Calculated properties

At the r²SCAN level, tetragonal Sc2FeAuC in P4/mmm, No. 123 (P = 4 GPa) shows a wavenumber of the lowest-lying optical phonon at the Brillouin zone centre (negative if imaginary) of 67.08 cm⁻¹.